Calculated properties

[r2SCAN] amorphous mixed oxide of indium, gallium and zinc in the atomic proportions 1:3:2, Zn atom (bonded to 4 O; 2.44 Å from the defect) at interstitial H (charge +1; as a hydroxyl; nearest metals Zn at 2.2 Å, Zn at 2.4 Å, In at 2.6 Å, Zn at 2.6 Å and Ga at 2.9 Å) (remark: not checked against measurements; a learned potential made the glass; without the cell's charged background, about 0.2 eV higher per unit of positive charge; with the core hole its sign may differ): Zn 1s binding energy shift in the initial-state approximation, relative to the Zn mean in the pristine film = 0.23 eV, initial-state contribution to the Zn 1s binding energy shift, referenced to the same atom with no defect present = 0.33 eV
[RPBE//rev-vdW-DF2] adsorbed SiH3OCH(CH3)2 on Si/Ti-terminated Ti5Si3(0001) (remark: the same calculation in rev-vdW-DF2 missed its lab check; the program warned about an electronic state): adsorption energy (negative values indicate binding) = -1.73 eV, ΔE_form (ref. CH4(g), H2O(g), SiH4(g), H2(g)) = 0.38 eV
[DLPNO-CCSD(T)/CBS//B3LYP-D4 plus ωB97M-V/SMD solvation] aqueous cleavage of the Si-O bond of SiH(SiH3)2-OH (a cluster model of silicon) by F⁻, 3 additional explicit water molecules, 1 M etchant, associative mechanism (remark: this method missed its lab check; rough, as its top isn't a saddle): common logarithm of the transition-state theory (TST) rate per bond per second in 1 molar etchant at 25 °C = -3.9
[r2SCAN+rVV10//rev-vdW-DF2] the reaction SiH4* + Cl* → SiH3* + HCl* on Ru/Si-terminated CsCl-type RuSi(110) precovered with 7.2 Cl per nm², 0.97 nm² cell (remark: not checked against measurements; the surface itself rearranges; the layer rearranges into a higher form than its reference, and a lower one may exist; an adsorbed state may be short-lived): reaction energy E_rxn, non-interacting separate adsorbates = 0.09 eV
[rev-vdW-DF2] Co(CH3NC(CH3)NCH2)(Me-amd) adsorbed on Co/Si-terminated CoSi2(110), Me-amd: N,N'-dimethylacetamidinate: longest intra-adsorbate C-N bond length = 1.48 Å, d(Co–C) in the adsorbate = 2.01 Å, length of the C–C bond in the adsorbed state = 1.49 Å
[TASK on r2SCAN geometries] cadmium-doped InSb (F-43m) with a dopant concentration of 9.0×10²⁰ atoms/cm³ (6.25% of the indium replaced), regular array of uncharged dopant atoms, r2SCAN+rVV10-optimized cell of the undoped host, spin-orbit effects omitted (remark: the same calculation in HSE06 missed its lab check): blue shift of the absorption edge = 0.638 eV, optical m* for p-type carriers = 0.389 m_e, bare plasma energy = 1.79 eV
[PW6B95-D3(BJ)//ωB97X-D3(BJ)] gas-phase reaction Mo(MeCp)(CO)(NO) + SiF(OH)(OSiH3)2 → MoH(OSiF(OSiH3)2)(MeCp)(CO)(NO), second reactant: a molecular model of a silanol beside a fluoride; surface modeled: silica (remark: not checked against measurements; the path may end in a higher isomer of the product): enthalpy change of the reaction at 298 K = -129.9 kJ/mol
[r2SCAN + Kubo-Greenwood on PBEsol geometries] NiSi [Pnma], randomly placed Ag atoms on Ni sites, 3.1 per 100 lattice sites, or 6% of the Ni sites, atoms at rest, averaged over directions (remark: the extrapolation to zero broadening is over 20% unsure; may be somewhat high, as the method gives the perfect crystal a resistivity too): residual electrical resistivity = 6.0 micro-ohm cm, ρ_res/c (c = defect concentration) = 1.9 μΩ cm per % of sites
[r2SCAN] Pt interstitial in a-InGaZnO4, total charge +2, EF halfway between the band edges, sample mean over cells with the metal at each cell's lowest-energy site (remark: not checked against measurements; a learned potential made the glass): incorporation energy with respect to bulk Pt = 0.22 eV, solution energy relative to a free Pt atom = -5.44 eV
[harmonic transition-state theory on r2SCAN+rVV10//rev-vdW-DF2] reaction of adsorbed RhCl(CO)2 with adsorbed Al to give adsorbed Rh(CO)2 and adsorbed AlCl on Rh(111) pre-covered with 11.9 Al atoms per nm², slab area 1.01 × 10⁻¹⁴ cm² per cell (remark: the same calculation in rev-vdW-DF2 missed its lab check on clean surfaces' barriers; a bond is so stretched that an adsorbate may be little more than its pieces; an adsorbed state may be short-lived; it may split as it lands; the surface itself rearranges; the layer rearranges into a higher form than its reference, and a lower one may exist; the search may have missed a lower arrangement of the layer; the barrier may be too low, as DFT didn't follow the whole path; no saddle, as the path falls straight to the products; the slab's lower magnetic state isn't used; may be too fast, as any rise to the separated fragments isn't counted): log10 k_fwd (s⁻¹ per site, unit coverages) at 200 °C = 13.0, log10 k_fwd (s⁻¹ per site, unit coverages) at 300 °C = 13.1, log10 k_fwd (s⁻¹ per site, unit coverages) at 400 °C = 13.1
[HSE06] bixbyite lanthana, B on the O site (remark: r2SCAN misplaces the host's 4f levels; a charge may not be stable; the host's gap may be too narrow): transition level ε(2+/+) measured from the VBM = 4.10 eV, transition level ε(2+/+) measured down from the CBM = 0.84 eV, transition level ε(+/0) measured from the VBM = 4.12 eV, transition level ε(+/0) measured down from the CBM = 0.83 eV, transition level ε(0/−) measured from the VBM = 4.19 eV, transition level ε(0/−) measured down from the CBM = 0.75 eV
[transition-state theory on RPBE with r2SCAN+rVV10's prefactor] a single Zr adatom at a B step (with a triangular microfacet) of Ir(111) (remark: the same calculation in r2SCAN+rVV10 missed its lab check on barriers): Γ_hop per path on the terrace at 25 °C = 4.3e+06 s⁻¹, Γ_hop per path on the terrace at 100 °C = 6.2e+07 s⁻¹, Γ_hop per path on the terrace at 250 °C = 1.3e+09 s⁻¹, Γ_hop per path on the terrace at 400 °C = 7e+09 s⁻¹